Simulation summary

According to r2SCAN on r2SCAN+rVV10 geometries, a surface Ti atom (bonded to 4 O, and to O of the adsorbate; 1.5 Å below the adsorbate-free surface's top heavy atom) beside the adsorbed product of the step OH* + CF3COOH → O2CCF3* + H2O on (001)-oriented anatase TiO2 after surface hydroxylation (4.7 × 10¹⁴ terminal OH groups/cm²) (θ = 0.78 nm⁻²) (remark: the real surface's full reconstruction is left out; the product may have lower forms) has a ground-state q_Bader(Ti) of 2.30 e and a net Bader charge of the core-ionized titanium atom, core-hole charge included of 2.09 e.

According to r2SCAN on r2SCAN+rVV10 geometries, a surface Ti atom (bonded to H and 8 Si, and to Si of the adsorbate; level with the adsorbate-free surface's top heavy atom) beside intact adsorbed trisilylamine on clean C54 TiSi2(001) surface (θ = 0.64 nm⁻²) (remark: the thin slab distorts; the surface is metastable, as it has a lower form; at best metastable, as a reacted form is lower; a bond of the surface opens) has a ground-state q_Bader(Ti) of 1.29 e and a net Bader charge of the core-ionized titanium atom, core-hole charge included of 0.88 e.

At the r2SCAN meta-GGA level, a Ti atom (bonded to 1 O at 2.00 Å and 6 N at 2.12 to 2.23 Å; bonded to the added O; 2.5 Å into the electrode from the electrode's outer plane that the polarization points away from) at interstitial O (2.6 Å into the electrode from the electrode's outer plane that the polarization points towards) in a stack of orthorhombic-phase Hf0.5Zr0.5O2 with TiN(111) top and bottom electrodes and 5.6 O atoms added per nm² (remark: one small model of the interface; the oxide has a head-to-head domain wall) shows a q_Bader(Ti) in the ground state of 1.90 e.

According to r2SCAN+rVV10, isolated Ti atom on substrate-free 1H-WSe2 single layer with two side-by-side through-thickness Se divacancies (at the relaxed adatom position) has a QTAIM charge of Ti of 1.13 e, a Hirshfeld magnetic moment of Ti of 0.85 Bohr magnetons, a net spin moment of 2 Bohr magnetons, a shortest titanium–tungsten distance of 2.56 Å and a shortest titanium–selenium distance of 2.65 Å.

At the r2SCAN on r2SCAN+rVV10 geometries level, a Ti atom (in C9H21O3Ti; bonded to 3 O, and to 3 O of the surface) of the adsorbed product of the step O-H* + Ti(OiPr)4 → O-Ti(OiPr)3* + iPrOH on hydroxylated α-Al2O3(0001), with 15.3 bridging OH per nm² (coverage 0.73 per nm²) (remark: the product may have lower forms) shows a ground-state q_Bader(Ti) of 2.31 e, a net Bader charge of the core-ionized titanium atom, core-hole charge included of 2.08 e and an increase in the adsorbate's Bader electron population with the core hole (an overestimate of the charge transfer) of 0.46.

According to r2SCAN on r2SCAN+rVV10 geometries, a surface Ti atom (bonded to 3 O, and to 2 F of the adsorbate; 1.0 Å above the adsorbate-free surface's top heavy atom) beside reacted F2 (split into 2 × F (on Ti)) on TiN(111) with a mixed O/OH termination (O:OH = 2:1) filling all sites of the next N layer (θ = 1.08 nm⁻²) (remark: an idealized termination; other products may be lower) has a ground-state q_Bader(Ti) of 2.32 e and a net Bader charge of the core-ionized titanium atom, core-hole charge included of 1.97 e.

According to r2SCAN meta-GGA, a substitutional titanium impurity at the cobalt site (Ti(Co)) in CoSi2 in Fm-3m has a q_Bader(Ti) of 1.13 e, an atomic magnetic moment of titanium of 0.0 Bohr magnetons, a relaxation volume of 10.3 Å³ and a closest Ti-Si contact of 2.38 Å.

According to r2SCAN on r2SCAN+rVV10 geometries, a Ti atom (in C6H23HfN6Ti; bonded to 5 N) of the adsorbed product of the step Hf-N-H* + Ti(NMe2)4 → Hf-N-Ti(NMe2)3* + HNMe2 (earlier: HfCl4 binds at N-H and loses Cl as HCl, then NH3 replaces the grafted group's Cl with NH2, releasing HCl (three times)) on β-Si3N4(0001) with 6.0 NH2 and 6.0 NH per nm² (coverage 0.67 per nm²) (remark: the product may have lower forms) has a ground-state q_Bader(Ti) of 2.07 e, a net Bader charge of the core-ionized titanium atom, core-hole charge included of 1.79 e and an increase in the adsorbate's Bader electron population with the core hole (an overestimate of the charge transfer) of 0.15.

According to r2SCAN on r2SCAN+rVV10 geometries, a Ti atom (bonded to 4 F, and to Ni of the surface) of intact adsorbed TiF4 on bare, unpassivated (110) NiAl (θ = 1.08 nm⁻²) has a ground-state q_Bader(Ti) of 1.99 e, a net Bader charge of the core-ionized titanium atom, core-hole charge included of 1.63 e and an increase in the adsorbate's Bader electron population with the core hole (an overestimate of the charge transfer) of 1.26.

According to r2SCAN meta-GGA, substitutional Ti solute on the Ru site at a coherent (10-11) twin boundary in Ru in P63/mmc has a Bader charge of Ti at the tighter fault-plane site of 1.42 e, a Ti nearest-neighbour distance at the tighter fault-plane site of 2.517 Å, a Q_Bader(Ti), far from the fault of 1.45 e, a dNN(Ti) far from the fault of 2.662 Å and a defect relaxation volume away from the fault, in the bulk-like region of 1.9 Å³.

At the r2SCAN+rVV10 level, free-standing monolayer 1T-PtSe2 with one Pt vacancy and one adsorbed Ti atom (adsorption geometry, approach from the underside) (remark: the atom pulls one of the sheet's from its place) shows a QTAIM charge of Ti of 1.51 e, a Hirshfeld magnetic moment of Ti of 0.00 Bohr magnetons, a net spin moment of 0 Bohr magnetons, a shortest titanium–platinum distance of 2.35 Å and a shortest titanium–selenium distance of 2.63 Å.

At the r2SCAN meta-GGA level, a Ti atom (bonded to 1 O at 2.05 Å and 5 N at 2.07 to 2.23 Å; in the electrode's outer plane) in a stack of monoclinic HfO2(010) between TiN(001) electrodes (remark: one small model of the interface; the stack has a lower, rebuilt form) shows a q_Bader(Ti) in the ground state of 1.97 e.

According to r2SCAN meta-GGA, substitutional Ti solute on the Sc site at a coherent (111) twin boundary in Al3Sc in Pm-3m has a QTAIM charge of Ti in the site adjacent to the fault plane of 0.97 e, a dNN(Ti), site closest to fault plane of 2.838 Å, a Q_Bader(Ti), far from the fault of 0.94 e, a dNN(Ti) far from the fault of 2.846 Å and a defect relaxation volume away from the fault, in the bulk-like region of -6.9 Å³.

According to r2SCAN meta-GGA, a Ti atom (bonded to 1 O at 1.90 Å and 6 N at 2.10 to 2.35 Å; bonded to the added O; 4.3 Å into the electrode from the electrode's outer plane) at interstitial O (3.2 Å into the electrode from the electrode's outer plane) in a stack of amorphous Al2O3 sandwiched between TiN(001) electrodes with 5.2 additional O atoms/nm² (remark: one small model of the interface; the stack has a lower, rebuilt form) has a q_Bader(Ti) in the ground state of 1.87 e.

According to r2SCAN on r2SCAN+rVV10 geometries, a Ti atom (bonded to 4 Cl) of gaseous titanium tetrachloride (TiCl4) (isolated molecular species) has a ground-state q_Bader(Ti) of 1.99 e and a net Bader charge of the core-ionized titanium atom, core-hole charge included of 1.73 e.

According to r2SCAN on r2SCAN+rVV10 geometries, a Ti atom (bonded to 4 O, and to O of the surface) of intact adsorbed Ti(OEt)4 on SiO2(101) (α-cristobalite, single SiOH: 4.9 nm⁻²) (θ = 0.61 nm⁻²) has a ground-state q_Bader(Ti) of 2.23 e, a net Bader charge of the core-ionized titanium atom, core-hole charge included of 2.02 e and an increase in the adsorbate's Bader electron population with the core hole (an overestimate of the charge transfer) of 0.10.

According to r2SCAN (VASP), Ti on Si's site at the I3 (T2) stacking fault on (0001) in Si in P63/mmc (charge 0) has a QTAIM charge of Ti in the site adjacent to the fault plane of 1.2 e, a d_min(Ti–Si) at the site closest to the fault plane of 2.492 Å, an off-center displacement of Ti at the site closest to the fault plane of 0.03 Å, a Q_Bader(Ti), far from the fault of 1.2 e, a smallest titanium–silicon separation well away from the fault of 2.501 Å and a distance of the Ti atom from its ideal site in the bulk-like region far from the fault of 0.02 Å.

According to r2SCAN meta-GGA, a Ti atom (bonded to 1 O at 2.05 Å and 5 N at 2.06 to 2.15 Å; in the electrode's outer plane against the amorphous HfO2) in a stack of amorphous HfO2/amorphous SiO2 stack sandwiched between TiN(001) electrodes with 1.7 additional oxygen atoms/nm² (remark: one small model of the interface) has a q_Bader(Ti) in the ground state of 1.94 e.

According to r2SCAN+rVV10, one titanium atom on a free-standing graphene sheet with a 21.8° tilt boundary of 5- and 7-membered carbon rings (at the relaxed adatom position) has a QTAIM charge of Ti of 1.33 e, a Hirshfeld magnetic moment of Ti of 1.54 Bohr magnetons, a net spin moment of 2 Bohr magnetons and a shortest titanium–carbon distance of 2.23 Å.

At the r2SCAN meta-GGA level, titanium at an interstitial site (Ti(i)) in TaC in Fm-3m shows a q_Bader(Ti) of 1.19 e, an atomic magnetic moment of titanium of 0.0 Bohr magnetons, a relaxation volume of 22.6 Å³, a closest Ti-C contact of 1.97 Å and a closest Ti-Ta contact of 2.38 Å.